Relaxed structures from a DFT study of interstitial H near the interface of amorphous HfO2 on amorphous In2O3

They can include metastable forms and reference structures, such as a clean host or a free molecule. Learned potentials proposed many of the starting structures, and made any amorphous part.

A periodic cell (HHf40In52O158, charge -1), relaxed in r2SCAN:
251
Lattice="11 0 0 0 11 0 0 0 26.2338" pbc="T T T"
O 10.886 9.497 0.019
Hf 7.714 8.152 0.213
O 5.845 9.489 0.242
Hf 5.527 5.524 0.316
O 9.521 7.157 0.266
O 10.987 4.584 0.41
O 3.853 6.503 0.545
In 9.843 0.244 0.629
O 1.071 0.844 0.568
In 1.784 5.724 0.633
O 7.738 0.867 0.739
O 2.717 3.7 0.994
O 2.8 9.695 1.122
In 5.73 0.367 1.382
In 0.763 2.923 1.419
In 4.338 8.328 1.463
O 3.78 1.294 1.593
O 6.461 7.233 1.646
O 8.662 9.339 1.672
O 9.903 1.994 1.884
In 10.71 8.351 1.921
In 7.933 2.892 2.039
O 5.564 4.641 2.09
O 1.496 7.285 2.115
In 2.126 0.167 2.463
O 6.1 2.044 2.624
In 4.183 3.093 2.7
O 1.02 4.782 2.892
O 8.268 4.779 2.953
O 0.194 10.21 3.077
O 5.604 10.168 3.186
O 1.37 1.975 3.286
In 7.466 9.194 3.333
In 6.514 5.946 3.443
O 4.233 7.529 3.431
In 10.152 5.345 3.618
In 2.344 6.469 3.828
O 10.023 7.464 3.75
In 10.276 1.435 3.912
O 8.24 2.041 4.082
O 3.487 4.537 4.172
O 7.161 7.586 4.499
O 2.667 10.592 4.516
In 6.323 0.979 4.567
O 4.345 2.031 4.644
O 10.426 3.429 4.732
In 1.568 3.618 4.675
In 4.217 9.075 4.88
O 7.894 10.474 4.903
In 0.791 9.627 5.065
O 2.222 8.069 5.32
O 6.433 5.021 5.401
In 8.319 3.584 5.551
O 1.268 5.596 5.587
O 10.698 0.485 5.694
O 9.248 5.493 5.682
In 8.958 7.522 5.654
In 4.79 3.762 5.809
O 5.093 10.705 6.12
In 3.218 0.886 6.178
O 6.704 2.397 6.218
O 1.82 2.551 6.445
O 10.35 8.912 6.47
O 4.609 7.971 6.676
In 8.959 10.563 6.655
In 2.631 6.767 7.04
In 10.769 4.964 7.062
In 6.019 6.379 7.145
O 4.19 5.257 7.212
O 7.591 7.896 7.182
O 4.229 2.412 7.434
O 9.64 3.12 7.419
In 0.339 1.566 7.558
O 1.884 10.881 7.637
In 6.022 1.439 7.901
In 5.692 9.385 7.928
O 7.384 10.783 8.063
O 1.606 5.046 8.157
O 10.112 6.507 8.325
O 10.072 0.125 8.379
In 2.951 3.57 8.586
O 7.302 5.165 8.582
O 1.708 7.754 8.628
In 0.309 9.281 8.581
O 4.717 0.073 8.936
In 8.259 7.175 9.095
O 5.946 7.656 9.108
In 8.702 3.482 9.345
O 1.504 2.124 9.366
O 6.669 2.411 9.627
In 2.633 0.223 9.72
In 0.734 6.079 9.742
O 9.502 8.869 9.669
O 10.472 4.356 9.934
In 8.588 10.807 10
O 4.073 4.228 10.153
In 6.062 4.508 10.175
O 1.022 10.072 10.504
O 9.34 1.796 10.647
H 3.595 9.768 10.768
O 6.638 10.003 10.81
In 5.515 0.79 10.883
In 0.359 2.879 11.074
O 3.564 7.277 11.222
O 7.937 7.331 11.195
In 5.611 8.011 11.158
O 3.583 1.361 11.281
O 7.866 4.274 11.299
O 1.663 4.698 11.525
O 0.53 7.195 11.462
O 5.762 5.895 11.749
In 2.143 8.683 11.653
In 9.739 8.284 11.79
In 3.671 5.352 11.971
O 9 10.273 12.067
In 8.265 2.581 12.423
O 6.721 1.169 12.49
O 0.959 1.594 12.724
In 7.689 5.887 12.73
O 10.243 3.684 12.87
In 0.249 5.519 12.938
In 3.024 2.271 13.075
O 4.481 3.697 13.134
In 10.533 0.033 13.208
O 5.793 8.669 13.194
In 7.181 10.232 13.22
O 9.531 6.784 13.388
O 0.137 9.066 13.354
O 3.052 8.986 13.541
O 9.27 1.558 14
O 7.204 3.479 14.165
O 1.629 3.899 14.216
O 3.998 6.062 14.192
O 3.634 0.977 14.579
Hf 0.114 2.652 14.598
O 6.755 6.009 14.586
Hf 4.488 8.078 14.708
O 8.642 9.198 14.725
Hf 5.415 4.329 14.811
O 0.775 6.41 14.763
In 2.205 10.389 14.776
O 6.882 0.354 15.143
O 0.494 0.548 15.112
Hf 10.431 8.038 15.098
Hf 2.431 5.501 15.532
Hf 7.931 2.207 15.603
O 9.685 3.641 15.649
O 1.183 8.82 15.746
O 3.593 3.847 15.943
O 6.105 8.396 15.879
O 3.822 9.754 16.071
Hf 4.903 0.611 16.177
O 5.896 2.605 16.256
O 9.24 6.538 16.282
O 3.323 7.175 16.347
Hf 7.149 6.845 16.435
Hf 8.07 10.079 16.477
O 9.128 0.841 16.583
O 0.889 2.444 16.605
O 5.699 5.366 16.713
O 10.053 9.428 16.904
Hf 9.399 4.748 17.283
Hf 0.08 0.746 17.375
O 1.737 5.057 17.382
Hf 2.272 8.531 17.389
O 8.035 3.241 17.463
O 6.225 10.705 17.468
O 3.659 1.168 17.623
Hf 2.568 3.121 17.645
O 7.843 8.379 17.761
O 1.519 10.417 17.893
Hf 6.239 3.99 17.999
O 7.649 5.621 18.249
O 0.658 7.498 18.159
O 4.401 3.438 18.562
O 10.606 4.453 18.796
Hf 9.906 8.625 18.789
O 8.464 10.392 18.822
O 10.089 1.543 19.033
O 1.503 1.674 18.959
Hf 6.563 9.677 19.117
O 3.178 9.039 19.217
Hf 2.921 0.154 19.371
Hf 1.207 5.828 19.377
O 5.842 7.837 19.389
O 2.13 3.893 19.644
O 3.153 6.262 19.589
O 9.08 7.177 19.899
O 4.965 10.733 19.905
Hf 0.243 2.922 20.125
O 6.14 4.463 20.086
Hf 7.156 6.397 20.207
O 10.496 9.876 20.246
Hf 8.946 0.591 20.423
Hf 4.091 3.666 20.527
Hf 4.033 7.662 20.527
O 7.209 1.789 20.591
O 0.537 7.399 20.688
O 3.664 1.702 20.795
O 7.18 10.231 21.061
O 0.289 4.903 21.195
O 1.931 10.742 21.215
O 9.588 2.479 21.334
O 8.431 5.129 21.3
Hf 5.627 0.769 21.534
O 5.494 6.639 21.527
Hf 0.854 9.088 21.736
Hf 7.453 3.478 21.827
Hf 9.909 6.525 21.841
O 1.091 2.46 21.997
O 3.202 4.718 21.988
O 7.813 7.593 21.985
O 5.379 2.844 22.15
O 2.802 8.046 22.072
O 9.336 0.11 22.37
O 10.022 8.517 22.647
O 4.265 10.914 22.729
Hf 2.481 1.056 22.82
Hf 8.051 9.55 22.879
Hf 1.322 4.439 23.028
O 6.475 4.763 23.213
O 0.631 6.439 23.244
Hf 10.242 1.776 23.278
Hf 6.527 6.782 23.385
O 6.794 0.302 23.517
O 8.218 2.747 23.498
Hf 4.449 4.395 23.619
O 6.172 8.813 23.644
O 0.824 0.584 23.822
O 3.001 2.815 23.818
O 1.165 9.022 23.831
O 9.179 6.28 23.893
O 10.754 3.645 24.009
O 4.597 6.423 24.014
Hf 2.641 7.3 24.034
O 2.514 5.223 24.502
Hf 5.045 10.296 24.539
Hf 10.479 7.864 24.692
O 8.589 9.013 24.801
O 3.152 0.427 24.869
O 3.535 8.913 24.919
O 9.376 1.103 25.013
Hf 7.451 1.758 25.101
In 9.404 4.751 25.328
O 6.904 6.549 25.44
O 4.975 3.893 25.521
O 5.494 1.139 25.573
O 1.283 7.365 25.623
Hf 1.796 10.088 25.564
In 3.543 2.248 25.879
O 7.865 3.571 26.169

A periodic cell (HHf40In52O158, charge +1), relaxed in HSE06:
251
Lattice="11 0 0 0 11 0 0 0 26.2338" pbc="T T T"
O 10.861 9.504 0.009
Hf 7.712 8.128 0.225
Hf 5.598 5.475 0.301
O 9.511 7.191 0.309
O 5.766 9.479 0.301
O 10.956 4.536 0.388
In 1.79 5.636 0.488
O 3.884 6.415 0.471
O 1.001 0.852 0.59
In 9.793 0.235 0.661
O 7.686 0.889 0.757
O 2.667 3.664 0.992
O 2.713 9.698 1.115
In 4.197 8.28 1.287
In 5.668 0.365 1.405
In 0.704 2.899 1.434
O 3.727 1.295 1.614
O 6.489 7.12 1.554
O 8.637 9.388 1.656
In 10.755 8.308 1.868
O 9.851 1.974 1.955
In 7.884 2.878 2.03
O 1.516 7.16 2.008
O 5.548 4.622 2.097
In 2.061 0.167 2.46
O 6.062 2.039 2.637
In 4.169 3.099 2.686
O 0.919 4.683 2.906
O 0.241 10.083 3.064
O 8.178 4.72 3.153
O 1.272 1.941 3.327
O 4.276 7.528 3.309
In 7.488 9.354 3.324
O 5.601 10.253 3.273
In 6.302 6.096 3.402
In 10.121 5.346 3.605
In 2.347 6.442 3.726
O 10.059 7.425 3.695
In 10.21 1.535 4.018
O 8.188 2.075 4.095
O 3.436 4.574 4.131
O 7.177 7.679 4.375
O 2.67 10.601 4.522
In 6.285 1.046 4.595
In 1.562 3.596 4.646
O 4.29 2.116 4.653
In 4.223 9.112 4.754
O 10.38 3.488 4.929
O 7.893 10.543 4.943
In 0.797 9.613 5.046
O 2.241 8.042 5.184
In 8.063 3.832 5.252
O 6.276 5.181 5.334
O 1.251 5.6 5.531
In 8.931 7.575 5.519
O 10.685 0.464 5.704
O 9.184 5.56 5.733
In 4.709 3.838 5.821
O 5.097 10.838 6.123
In 3.203 0.915 6.158
O 6.634 2.582 6.181
O 1.8 2.533 6.421
O 10.348 8.883 6.453
O 4.623 8.085 6.559
In 8.968 10.545 6.677
In 10.77 4.829 6.889
In 2.589 6.748 6.882
In 5.974 6.502 7.095
O 7.635 7.94 7.099
O 4.162 5.362 7.202
O 4.193 2.476 7.446
In 0.362 1.547 7.578
O 1.888 10.857 7.625
O 9.926 3.141 7.801
In 5.659 9.524 7.81
In 6.025 1.557 7.865
O 7.372 10.909 8.032
O 1.568 4.97 8.09
O 10.087 0.124 8.404
O 1.564 7.692 8.411
O 7.153 5.321 8.541
In 2.883 3.52 8.635
O 9.875 5.919 8.64
In 0.31 9.333 8.577
O 4.694 0.105 8.942
In 8.205 7.241 9.008
O 5.939 7.855 9.015
O 1.548 1.999 9.433
In 9.161 4.041 9.52
In 0.832 6.117 9.626
O 9.404 8.929 9.576
In 2.706 0.09 9.697
O 6.464 2.471 9.655
In 8.566 10.921 9.968
In 6.018 4.517 10.056
O 3.984 4.174 10.237
O 1.198 9.883 10.431
O 9.297 1.922 10.613
O 0.068 4.365 10.594
In 5.514 1.003 10.838
O 6.684 10.227 10.822
O 3.791 9.04 11
In 0.299 2.361 11.134
O 7.809 7.4 11.136
In 5.786 8.226 11.055
O 7.895 4.408 11.233
O 0.068 7.213 11.153
O 3.555 1.083 11.393
O 5.627 6.06 11.561
O 2.129 6.18 11.666
In 9.542 8.383 11.73
In 1.817 8.362 11.825
H 3.896 9.498 11.851
In 3.819 5.222 12.116
O 8.944 10.342 12.143
In 8.301 2.683 12.432
O 6.682 1.375 12.487
In 0.166 5.452 12.581
In 7.563 5.975 12.691
O 0.985 1.412 12.821
O 10.255 3.611 12.928
In 3.065 2.14 13.133
O 4.579 3.564 13.13
O 5.808 8.768 13.168
O 0.151 8.917 13.212
In 7.03 10.446 13.151
O 9.456 6.751 13.278
O 3.026 8.819 13.527
In 10.211 10.712 13.757
O 9.275 1.558 14.007
O 1.758 3.768 13.968
O 7.274 3.558 14.169
O 4.069 5.978 14.18
Hf 0.174 2.579 14.55
O 6.697 6.067 14.543
O 0.783 6.196 14.498
O 3.675 0.822 14.573
Hf 4.547 8.017 14.732
In 2.204 10.273 14.748
Hf 5.453 4.289 14.844
Hf 10.472 7.708 14.922
O 8.978 9.255 14.884
O 6.96 0.313 15.135
O 0.533 0.455 15.177
Hf 2.428 5.414 15.435
Hf 7.97 2.222 15.587
O 9.741 3.584 15.656
O 1.052 8.7 15.698
O 3.603 3.811 15.891
O 6.147 8.361 15.884
O 3.82 9.655 16.032
Hf 4.937 0.569 16.186
O 5.92 2.571 16.213
O 9.268 6.458 16.188
O 3.27 7.125 16.231
O 0.972 2.416 16.519
Hf 7.202 6.841 16.458
O 9.165 0.917 16.576
Hf 8.195 10.128 16.606
O 5.755 5.337 16.69
Hf 9.421 4.685 17.261
O 1.726 5.029 17.293
Hf 2.261 8.499 17.328
O 10.186 9.783 17.286
Hf 0.114 0.696 17.424
O 6.239 10.638 17.441
O 8.037 3.228 17.454
O 3.716 1.16 17.611
Hf 2.572 3.088 17.616
O 8.01 8.358 17.715
O 1.665 10.413 17.8
Hf 6.262 3.984 18.016
O 0.653 7.457 18.11
O 7.679 5.613 18.239
O 4.41 3.45 18.532
O 10.623 4.415 18.765
O 1.509 1.638 18.923
Hf 10.014 8.598 18.904
O 8.347 10.447 18.882
O 10.096 1.519 19.066
O 3.202 8.999 19.142
Hf 6.523 9.669 19.146
Hf 2.938 0.121 19.347
Hf 1.2 5.798 19.331
O 5.861 7.801 19.327
O 3.129 6.245 19.546
O 2.125 3.868 19.595
O 4.956 10.715 19.914
O 9.018 7.2 19.952
Hf 0.241 2.898 20.12
O 6.144 4.449 20.078
Hf 7.15 6.385 20.222
O 10.48 9.921 20.313
Hf 8.922 0.598 20.453
Hf 4.086 3.646 20.501
Hf 4.01 7.647 20.476
O 7.191 1.794 20.637
O 0.453 7.454 20.581
O 3.674 1.688 20.774
O 0.288 4.906 21.145
O 7.125 10.218 21.109
O 1.944 10.719 21.192
O 8.428 5.118 21.311
O 9.588 2.467 21.359
O 5.469 6.658 21.476
Hf 5.616 0.766 21.554
Hf 0.85 9.083 21.746
Hf 9.895 6.524 21.84
Hf 7.432 3.488 21.859
O 1.098 2.452 21.97
O 3.192 4.694 21.956
O 7.787 7.567 22.044
O 2.775 8.058 22.011
O 5.358 2.85 22.155
O 9.282 0.114 22.41
O 10.004 8.504 22.652
O 4.246 10.927 22.747
Hf 2.468 1.058 22.8
Hf 8.025 9.54 22.9
Hf 1.319 4.433 22.975
O 0.706 6.469 23.116
O 6.432 4.793 23.191
Hf 10.218 1.76 23.297
Hf 6.41 6.821 23.367
O 8.206 2.79 23.549
O 6.762 0.326 23.56
Hf 4.419 4.377 23.602
O 6.13 8.845 23.658
O 0.811 0.576 23.805
O 2.985 2.806 23.803
O 1.147 9.024 23.827
O 9.308 6.242 23.93
O 4.506 6.427 23.926
O 10.77 3.63 23.974
Hf 2.587 7.299 23.988
O 2.473 5.205 24.484
Hf 5 10.308 24.558
Hf 10.451 7.868 24.695
O 8.565 8.994 24.806
O 3.121 0.444 24.875
O 3.485 8.91 24.941
O 9.35 1.129 25.053
Hf 7.412 1.748 25.113
In 9.402 4.663 25.28
O 6.888 6.563 25.369
O 4.962 3.87 25.495
Hf 1.743 10.124 25.542
O 5.455 1.128 25.608
O 1.235 7.312 25.579
In 3.523 2.252 25.877
O 7.814 3.613 26.207

A periodic cell (HHf40In52O158, charge +1), relaxed in HSE06:
251
Lattice="11 0 0 0 11 0 0 0 26.2338" pbc="T T T"
O 10.862 9.507 0.013
Hf 7.715 8.13 0.224
Hf 5.626 5.465 0.319
O 9.517 7.184 0.301
O 5.775 9.469 0.314
O 10.963 4.551 0.398
In 1.805 5.644 0.477
O 3.91 6.407 0.495
O 1.01 0.85 0.594
In 9.799 0.236 0.66
O 7.694 0.895 0.765
O 2.676 3.662 0.994
O 2.723 9.687 1.117
In 4.207 8.273 1.306
In 5.684 0.352 1.414
In 0.715 2.901 1.425
O 3.741 1.284 1.616
O 6.528 7.108 1.584
O 8.64 9.383 1.657
In 10.754 8.299 1.86
O 9.864 1.978 1.952
In 7.891 2.861 2.033
O 1.52 7.156 2.017
O 5.564 4.607 2.113
In 2.075 0.156 2.453
O 6.076 2.022 2.654
In 4.185 3.08 2.679
O 0.923 4.682 2.906
O 0.236 10.088 3.053
O 8.177 4.69 3.164
O 1.291 1.929 3.319
O 4.287 7.505 3.328
In 7.495 9.298 3.324
O 5.618 10.228 3.284
In 6.323 6.059 3.43
In 10.115 5.351 3.584
In 2.365 6.418 3.72
O 10.028 7.433 3.69
In 10.234 1.513 4.003
O 8.208 2.03 4.103
O 3.462 4.529 4.129
O 7.15 7.656 4.419
O 2.677 10.56 4.51
In 6.309 0.987 4.596
O 4.316 2.05 4.647
In 1.573 3.584 4.629
In 4.24 9.063 4.801
O 10.394 3.473 4.912
In 0.789 9.572 5.012
O 7.896 10.487 4.955
O 2.253 8.025 5.191
In 8.084 3.777 5.266
O 6.291 5.122 5.375
O 1.279 5.585 5.511
In 8.905 7.556 5.557
O 10.701 0.458 5.704
O 9.181 5.542 5.683
In 4.74 3.751 5.813
In 3.203 0.888 6.109
O 6.649 2.505 6.202
O 5.094 10.745 6.17
O 1.817 2.528 6.406
O 10.341 8.868 6.426
O 4.619 7.972 6.609
In 8.996 10.547 6.671
In 10.767 4.804 6.829
In 2.6 6.712 6.878
O 4.121 5.24 7.193
In 5.96 6.375 7.185
O 7.59 7.897 7.152
O 4.194 2.359 7.465
In 0.353 1.569 7.568
O 1.88 10.872 7.581
O 9.87 3.101 7.703
In 5.74 9.391 7.843
In 6.031 1.452 7.879
O 1.509 4.956 8.084
O 7.409 10.824 8.055
O 10.139 0.063 8.409
O 1.538 7.646 8.371
O 9.832 5.953 8.489
In 0.419 9.341 8.532
In 2.959 3.62 8.559
O 7.197 5.179 8.581
O 4.708 10.967 9.026
In 8.2 7.207 9.051
O 5.938 7.712 9.083
O 1.61 2.076 9.421
In 9.075 3.974 9.419
In 2.713 0.265 9.54
In 0.65 6.121 9.542
O 9.644 8.77 9.635
O 6.441 2.302 9.705
In 8.678 10.806 10.025
O 4.074 4.297 10.104
In 6.091 4.367 10.158
O 1.482 9.863 10.37
O 10.787 4.453 10.506
O 9.425 1.804 10.631
O 6.75 9.964 10.754
In 5.652 0.734 10.865
In 0.425 2.597 11.196
O 7.953 4.232 11.225
O 7.973 7.27 11.153
In 5.747 7.957 11.163
O 3.642 7.382 11.31
O 0.622 7.003 11.386
O 3.624 0.878 11.546
O 5.838 5.838 11.691
In 9.783 8.185 11.714
In 2.036 8.527 11.882
O 2.015 4.185 11.962
In 3.777 5.374 11.962
O 9.056 10.183 12.077
H 3.504 0.164 12.192
In 8.351 2.529 12.393
O 6.805 1.127 12.481
In 0.308 5.289 12.743
In 7.737 5.796 12.71
O 0.998 1.44 12.885
O 10.263 3.534 12.962
O 4.591 3.676 13.121
O 5.849 8.704 13.155
O 0.235 8.936 13.171
In 2.89 2.562 13.286
O 9.599 6.684 13.284
In 7.233 10.237 13.259
O 3.146 9.241 13.481
In 10.361 10.787 13.579
O 9.229 1.483 14.04
O 7.263 3.5 14.091
O 4.061 6.096 14.168
O 1.552 3.831 14.476
O 0.93 6.368 14.476
O 3.618 1.084 14.607
O 6.863 6.011 14.563
Hf 0.061 2.55 14.703
Hf 4.507 8.147 14.703
Hf 5.482 4.361 14.783
O 8.941 9.313 14.778
In 2.226 10.491 14.845
Hf 10.526 7.78 14.932
O 6.926 0.327 15.153
O 0.459 0.48 15.243
Hf 2.483 5.499 15.513
Hf 7.92 2.241 15.592
O 9.638 3.622 15.667
O 1.101 8.791 15.671
O 6.144 8.387 15.807
O 3.65 3.888 15.92
O 3.863 9.79 16.019
Hf 4.932 0.656 16.172
O 5.911 2.639 16.2
O 9.323 6.52 16.212
O 3.306 7.25 16.271
Hf 7.206 6.875 16.416
O 9.121 0.955 16.629
Hf 8.18 10.161 16.569
O 0.856 2.414 16.68
O 5.737 5.422 16.673
O 10.164 9.753 17.216
Hf 9.385 4.73 17.295
O 1.751 5.083 17.347
Hf 2.226 8.551 17.352
Hf 0.057 0.697 17.499
O 7.993 3.269 17.478
O 6.249 10.709 17.456
O 3.697 1.214 17.623
Hf 2.553 3.112 17.628
O 7.958 8.406 17.693
O 1.664 10.464 17.796
Hf 6.22 4.049 17.987
O 0.649 7.502 18.119
O 7.669 5.663 18.225
O 4.388 3.485 18.543
O 10.607 4.46 18.784
Hf 9.969 8.637 18.887
O 8.391 10.429 18.903
O 1.494 1.641 19.005
O 10.06 1.565 19.104
Hf 6.534 9.702 19.13
O 3.178 9.032 19.161
Hf 1.201 5.826 19.346
O 5.853 7.843 19.341
Hf 2.937 0.159 19.361
O 2.112 3.887 19.607
O 3.134 6.259 19.583
O 9.008 7.23 19.945
O 4.957 10.739 19.917
Hf 0.231 2.928 20.142
O 6.134 4.486 20.067
Hf 7.138 6.413 20.219
O 10.513 9.946 20.283
Hf 8.905 0.623 20.48
Hf 4.084 3.682 20.508
Hf 4.012 7.681 20.481
O 0.454 7.456 20.599
O 7.191 1.819 20.65
O 3.683 1.715 20.785
O 7.13 10.25 21.112
O 0.284 4.921 21.169
O 1.956 10.737 21.218
O 8.42 5.144 21.303
O 9.577 2.495 21.39
Hf 5.607 0.793 21.548
O 5.466 6.68 21.484
Hf 0.851 9.1 21.738
Hf 9.89 6.543 21.839
Hf 7.437 3.512 21.867
O 1.089 2.47 21.995
O 3.182 4.709 21.976
O 7.785 7.589 22.045
O 2.773 8.077 22.018
O 5.361 2.881 22.157
O 9.297 0.124 22.417
O 10.005 8.522 22.646
Hf 2.466 1.072 22.814
O 4.257 10.952 22.759
Hf 8.025 9.556 22.906
Hf 1.313 4.449 22.993
O 0.696 6.485 23.144
O 6.436 4.812 23.202
Hf 10.223 1.781 23.312
Hf 6.411 6.836 23.368
O 6.776 0.337 23.578
O 8.2 2.809 23.563
Hf 4.422 4.392 23.611
O 6.135 8.859 23.666
O 0.813 0.594 23.827
O 2.993 2.818 23.819
O 1.146 9.04 23.825
O 9.298 6.255 23.927
O 4.505 6.442 23.927
O 10.768 3.645 24
Hf 2.591 7.316 23.985
O 2.473 5.221 24.504
Hf 5.005 10.319 24.562
Hf 10.459 7.873 24.687
O 8.572 9 24.808
O 3.124 0.447 24.884
O 3.492 8.92 24.938
O 9.351 1.145 25.063
Hf 7.413 1.758 25.117
In 9.399 4.689 25.298
O 6.883 6.574 25.377
O 4.972 3.876 25.502
Hf 1.747 10.122 25.543
O 5.461 1.129 25.624
O 1.249 7.342 25.589
In 3.534 2.253 25.879
O 7.808 3.635 26.223

A periodic cell (HHf40In52O158, charge -1), relaxed in HSE06:
251
Lattice="11 0 0 0 11 0 0 0 26.2338" pbc="T T T"
O 10.882 9.51 0.041
Hf 7.719 8.14 0.238
Hf 5.559 5.532 0.348
O 9.518 7.173 0.293
O 5.804 9.48 0.288
O 0.002 4.555 0.413
O 3.865 6.484 0.538
In 9.842 0.25 0.624
O 1.062 0.86 0.584
In 1.792 5.698 0.583
O 7.747 0.86 0.74
O 2.72 3.689 1.002
O 2.76 9.707 1.118
In 5.74 0.367 1.399
In 0.772 2.916 1.44
In 4.271 8.327 1.405
O 3.789 1.297 1.612
O 6.5 7.164 1.641
O 8.655 9.33 1.701
O 9.916 1.968 1.909
In 10.719 8.33 1.923
In 7.957 2.864 2.04
O 5.572 4.638 2.122
O 1.487 7.226 2.088
In 2.12 0.166 2.461
O 6.124 2.045 2.626
In 4.204 3.094 2.701
O 1.018 4.745 2.913
O 8.308 4.733 2.967
O 0.225 10.162 3.094
O 5.659 10.217 3.229
O 1.369 1.956 3.305
In 6.595 5.91 3.438
O 4.197 7.595 3.376
In 7.482 9.204 3.36
In 10.173 5.317 3.64
In 2.356 6.457 3.797
O 10.053 7.418 3.753
In 10.29 1.434 3.931
O 8.259 2.025 4.097
O 3.491 4.527 4.176
O 7.21 7.563 4.475
O 2.684 10.569 4.502
In 6.354 0.968 4.558
O 4.365 2.034 4.635
In 1.578 3.616 4.678
O 10.44 3.409 4.76
In 4.224 9.065 4.87
O 7.924 10.46 4.927
In 0.817 9.6 5.063
O 2.243 8.041 5.304
O 6.44 5.008 5.402
In 8.337 3.55 5.565
O 1.271 5.581 5.588
In 8.985 7.489 5.646
O 10.713 0.465 5.694
O 9.255 5.46 5.701
In 4.818 3.735 5.801
In 3.226 0.89 6.11
O 5.11 10.707 6.12
O 6.699 2.387 6.213
O 1.83 2.553 6.444
O 10.372 8.879 6.452
O 4.661 7.932 6.626
In 9.012 10.527 6.655
In 2.625 6.709 6.994
In 10.767 4.936 7.083
In 6.031 6.33 7.144
O 4.188 5.212 7.202
O 7.62 7.834 7.183
O 4.232 2.35 7.433
O 9.647 3.078 7.421
In 0.353 1.54 7.541
O 1.919 10.901 7.549
In 6.004 1.329 7.836
In 5.772 9.309 7.878
O 7.426 10.748 8.018
O 1.583 5.014 8.165
O 10.119 6.49 8.324
O 10.155 0.04 8.391
In 2.948 3.564 8.51
O 7.278 5.1 8.584
O 1.704 7.666 8.56
In 0.345 9.191 8.606
O 4.73 10.905 8.936
In 8.284 7.122 9.091
O 5.955 7.598 9.076
In 8.685 3.431 9.335
O 1.527 2.119 9.359
In 2.686 0.27 9.537
O 6.621 2.32 9.566
O 9.564 8.814 9.734
In 0.726 6.071 9.761
O 10.443 4.344 9.882
In 8.67 10.753 10.014
O 4.033 4.135 10.14
In 6.024 4.413 10.148
O 1.404 9.896 10.373
O 9.342 1.765 10.594
O 6.759 9.946 10.688
In 5.671 0.709 10.813
In 0.366 2.958 11.065
In 5.728 7.937 11.127
O 3.693 0.973 11.245
O 7.902 7.212 11.165
O 3.606 7.393 11.248
O 7.799 4.165 11.266
O 1.613 4.792 11.493
O 0.471 7.195 11.488
O 5.71 5.812 11.708
In 3.624 5.337 11.906
In 9.627 8.201 11.875
In 2.057 8.603 11.9
O 9.095 10.284 12.11
In 8.32 2.523 12.411
O 6.775 1.117 12.48
O 1.023 1.787 12.705
O 10.189 3.683 12.823
In 7.618 5.729 12.757
In 3.138 1.996 12.935
H 1.735 10.559 12.865
In 0.19 5.52 13.015
O 4.394 3.571 13.069
O 5.902 8.709 13.097
In 10.719 10.992 13.235
In 7.282 10.252 13.325
O 9.401 6.645 13.377
O 10.96 8.921 13.426
O 3.176 8.708 13.668
O 9.308 1.528 13.992
O 7.199 3.598 14.14
O 3.881 5.866 14.094
O 1.442 4.1 14.276
O 3.774 0.912 14.55
O 6.442 6.195 14.478
Hf 4.715 7.741 14.521
Hf 0.118 2.671 14.592
In 2.328 10.326 14.694
Hf 5.288 4.269 14.776
O 0.701 6.503 14.822
O 8.568 9.161 14.826
O 0.571 0.6 15.121
O 6.91 0.386 15.182
Hf 10.418 8.076 15.209
Hf 2.352 5.543 15.539
Hf 7.935 2.246 15.578
O 9.648 3.647 15.631
O 1.171 8.93 15.756
O 3.536 3.854 15.921
O 5.978 8.399 15.903
Hf 4.892 0.607 16.246
O 5.886 2.636 16.225
O 3.35 7.215 16.219
O 9.158 6.516 16.257
O 3.69 9.934 16.33
Hf 7.119 6.906 16.447
O 9.147 0.895 16.593
O 0.874 2.505 16.61
O 5.726 5.356 16.641
Hf 8.093 10.141 16.553
O 10.037 9.428 16.968
Hf 9.368 4.75 17.271
Hf 2.368 8.618 17.313
Hf 0.103 0.782 17.367
O 1.749 5.098 17.407
O 8.014 3.254 17.453
O 6.26 10.759 17.515
O 3.658 1.263 17.677
Hf 2.555 3.146 17.658
O 7.767 8.407 17.747
Hf 6.225 4.021 17.974
O 1.431 10.406 18.026
O 0.68 7.515 18.114
O 7.612 5.647 18.242
O 4.381 3.545 18.554
O 10.592 4.489 18.779
Hf 10.028 8.645 18.878
O 8.482 10.384 18.856
O 10.09 1.563 19.042
O 1.493 1.713 18.951
Hf 6.574 9.683 19.142
O 3.185 9.054 19.211
Hf 1.205 5.869 19.337
Hf 2.902 0.176 19.374
O 5.828 7.856 19.41
O 3.142 6.28 19.618
O 2.114 3.921 19.651
O 9.034 7.246 19.907
O 4.961 10.743 19.921
Hf 0.231 2.96 20.115
O 6.145 4.476 20.086
Hf 7.14 6.415 20.216
O 10.496 9.946 20.325
Hf 8.956 0.609 20.439
Hf 4.083 3.706 20.522
Hf 4.013 7.699 20.522
O 7.213 1.81 20.626
O 0.46 7.493 20.617
O 3.672 1.734 20.79
O 7.175 10.253 21.084
O 0.274 4.954 21.177
O 1.944 10.769 21.235
O 9.599 2.493 21.344
O 8.425 5.16 21.303
Hf 5.62 0.796 21.524
O 5.477 6.663 21.52
Hf 7.435 3.513 21.84
Hf 9.894 6.564 21.84
Hf 0.853 9.125 21.767
O 1.096 2.499 21.995
O 3.197 4.731 21.998
O 7.805 7.6 22.029
O 2.771 8.091 22.063
O 5.372 2.878 22.151
O 9.313 0.142 22.401
O 10.011 8.539 22.67
Hf 2.488 1.101 22.818
O 4.273 10.968 22.753
Hf 8.041 9.574 22.903
Hf 1.315 4.478 22.997
O 6.456 4.801 23.215
O 0.679 6.5 23.171
Hf 10.244 1.801 23.277
Hf 6.456 6.825 23.381
O 8.213 2.774 23.51
O 6.796 0.318 23.561
Hf 4.434 4.412 23.63
O 6.149 8.852 23.649
O 0.834 0.612 23.816
O 3.02 2.833 23.835
O 9.269 6.272 23.929
O 1.144 9.048 23.857
O 10.764 3.669 23.996
O 4.544 6.453 23.982
Hf 2.607 7.323 24.023
O 2.489 5.238 24.499
Hf 5.03 10.325 24.553
Hf 10.466 7.879 24.706
O 8.574 9.013 24.822
O 3.152 0.462 24.887
O 3.506 8.943 24.925
O 9.391 1.14 25.028
Hf 7.46 1.762 25.103
In 9.43 4.724 25.327
O 6.878 6.577 25.419
O 4.984 3.918 25.53
O 5.501 1.148 25.606
O 1.255 7.339 25.611
Hf 1.779 10.137 25.559
In 3.57 2.266 25.892
O 7.888 3.576 26.19
